First-principles data

Within r2SCAN, LaPtGe in I41md (remark: without LO-TO splitting) is found to have a highest optical phonon frequency at Γ of 225 1/cm.